Simulation summary

α-cristobalite SiO2(101) with 4.9 single silanols per nm², reaction O-GaEt2* + H2O2 → O-GaEt(OOH)* + C2H6 (co-reactant's ligand exchange; following O-H* + GaEt3 → O-GaEt2* + C2H6; the grafted Ga is bonded to one O and one OH of the surface), 1.63 nm² cell / HSE06-D3(BJ)//r²SCAN+rVV10 with a ωB97M-V cluster correction (remark: not checked against measurements) / net energy change from isolated reactants to isolated products: -0.80 eV / ΔE_rxn from separated reactants to products still adsorbed on the surface: -0.85 eV / desorption energy of the gas-phase product: 0.04 eV
4H-carborundum (P63mc), Mg–B defect pair (Mg_Si–B_Si), kk configuration on Si sites, total magnetic moment 3 μ_B for q = 0 and 2 μ_B for q = -1, metastable configuration for q = -1 / HISS (remark: the spin is unsure; the carrier changes its orbital on the way; such barriers missed their lab check, and real ones can be far lower) / ΔE_b for hole capture, q = -1 (classical, from potential energy curves along the configuration coordinate): 0.23 eV / hole capture barrier from Marcus theory (initial charge state -1): 0.16 eV
surface-hydroxylated m-ZrO2(-111) (4.5 OH_br/nm²), C atom (bonded to 3 H and C) of intact adsorbed BuOH, at a coverage of 0.75/nm² / r²SCAN ΔSCF on r²SCAN+rVV10 geometries (remark: its lab check passed, but had no case like this; a bond of the surface opens) / C 1s core ionization energy (relative to the vacuum level of the surface with no adsorbate, calibrated using one experimental peak): 289.77 eV
OH-terminated m-HfO2(-111) (terminal OH: 2.3 nm⁻², bridging OH: 2.3 nm⁻²), C atom (bonded to 3 H and B; one of 2 alike) of intact adsorbed BMe3, at a coverage of 0.76/nm² / r²SCAN ΔSCF on r²SCAN+rVV10 geometries (remark: not checked against measurements) / core-level C 1s binding-energy shift (relative to C bonded to 3 H and B in gaseous BMe3): -1.97 eV / initial-state part of the C 1s shift (relative to C bonded to 3 H and B in gaseous BMe3): -0.85 eV / final-state (screening) part of the C 1s shift (relative to C bonded to 3 H and B in gaseous BMe3): -1.12 eV
chlorine interstitial (Cl_i) in amorphous In-Ga oxide with In:Ga = 1:2, mean over sites, E_F = E_c, versus ½Cl2 / DD-PBE0 (remark: a learned potential made the glass; not checked against measurements) / formation energy at charge -1: -1.05 eV
the reaction Hf(MeCp)2(CH3)* → Hf(MeCp)2* + CH3* on Hf/N-terminated HfN(100) / r²SCAN+rVV10//rev-vdW-DF2 (remark: this method puts whole depositions too far uphill) / energy change of the surface reaction, each species adsorbed on its own: -0.16 eV
wurtzite AlN with Mg on 8.33% of the cation sites and Si on 8.33% of the cation sites, (0001) film at +2% biaxial strain, one quasi-random Al40Mg4Si4N48 cell, uniform polarization reversal through the layered hexagonal structure / DFT (LDA) (remark: the same calculation in r2SCAN+rVV10 missed its lab check; real films switch at far lower fields) / intrinsic switching field from the maximum slope of the energy path, forward: 26.5 MV/cm / intrinsic E_c from the steepest slope of the path (backward): 26.5 MV/cm
β-phase Si3N4(0001) with 6.0 Si-H and 6.0 NH per square nanometre, etch step (*N)2(*NH)SiH + HF(g) + NH3(g) → (*N)(*NH)SiHF + *NH + NH3(g) (HF breaking the Si-N back bond (to *N), with NH3 as the proton's relay), 1.50 nm² surface cell / r²SCAN+rVV10 / d(Si–F) of the new bond in the product: 1.61 angstrom / d(N–H) of the new bond in the product: 1.01 angstrom
ordered Hf0.5Zr0.5O2 (Pc), W–F defect pair (W_Hf–F_O), polar orthorhombic phase, Hf and Zr in alternate (001) planes, charge 0, spin 3/2, on the O site with 2 Hf and 1 Zr at a mean 2.11 Å, about C1 symmetry, nucleus: Zr with 7 O at 2.04 to 2.25 Å, 3.35 Å from the atom with the most spin / DFT-HSE06 (remark: not checked against measurements) / e²qQ/h (⁹¹Zr): 15.7 MHz / EFG asymmetry parameter η: 0.67
α-aluminum(III) oxide, Os incorporated on the Al sublattice (Os_Al), charge 0, spin 1/2, about C3 symmetry, nucleus: Os with 6 O at 2.02 to 2.04 Å, part of the defect and with the most spin / r²SCAN on HSE06 geometries (remark: transition-metal guests' couplings missed their lab check; the orbital term is left out, and may be large; the isotropic part lacks core polarization; in a test radical the isotropic part was over 25% off the all-electron value) / ¹⁸⁹Os anisotropic hyperfine parameter b (A_∥ = a + 2b): 63.6 MHz
(001)Si/Si2N2O structure, Si atom (bonded to 1 O at 1.66 Å and 3 Si at 2.41 to 2.47 Å; 1.4 Å from the defect's centre; 0.6 Å into the Si from the interface) at an O vacancy (charge 0; 0.1 Å into the Si from the interface) in a stack / r²SCAN ΔSCF on HSE06 geometries (remark: atoms' shifts narrowly missed their lab check; one small model of the interface; the frozen core made Si's shifts 12% too large in test molecules) / Si 2p XPS chemical shift from the mean binding energy inside the defect-free silicon: 1.54 eV
amorphous In-Zn-O with In:Zn = 1:2, Zn atom (bonded to 4 O at 1.94 to 2.05 Å) (the lower in coupling of 2 such), non-defective cell, melt-quench realization 5 / DFT-r2SCAN (remark: such values missed their lab check; a learned potential made the glass) / zinc-67 quadrupolar coupling C_Q: -20.0 MHz / EFG asymmetry parameter η: 0.74
Hf0.5Zr0.5O2 in the antipolar orthorhombic phase, space group Pbca (No. 61), coherent with the (101) plane of the polar phase at +3% biaxial strain, in its own most stable orientation, one SQS supercell (Hf16Zr16O64) / r²SCAN+rVV10 (remark: not checked against measurements) / relative energy with respect to the ferroelectric Pca2_1 film: -5.5 meV per formula unit
SiH(CH3)3* → Si(CH3)3* + H* on Ir(111) precovered with 1.9 hfac nm⁻², 1.61 nm² cell, hfac: hexafluoroacetylacetonate / RPBE//rev-vdW-DF2 (remark: the clean surface's value is doubtful; the clean surface's cell may differ in width) / transition-state destabilisation relative to the clean surface, both energies referenced to the gas (positive = less stable): 1.45 eV
a-InGaZnO (In:Ga:Zn = 2:3:1), Zn atom (bonded to 5 O at 1.92 to 2.27 Å), non-defective cell, melt-quench realization 8 / HSE06 on r²SCAN geometries (remark: such values missed their lab check; a learned potential made the glass; the sign means little, as η is near 1) / zinc-67 quadrupolar coupling C_Q: -10.0 MHz
titanium disilicide (TiSi2) (Fddd), Ir impurity, chemical-potential range limited by precipitation of the pure elements or by vacancies forming spontaneously, without other compounds as competing phases / DFT-r2SCAN (remark: this method missed its lab check; this route is in doubt) / activation energy for Ti-vacancy-mediated diffusion at equilibrium under Ti-rich conditions, referenced to the most stable site: 8.34 eV / activation energy for Si-vacancy-mediated diffusion at equilibrium under Ti-rich conditions, referenced to the most stable site: 1.70 eV / activation energy for Ti-vacancy-mediated diffusion at equilibrium under Si-rich conditions, referenced to the most stable site: 6.13 eV / activation energy for Si-vacancy-mediated diffusion at equilibrium under Si-rich conditions, referenced to the most stable site: 4.25 eV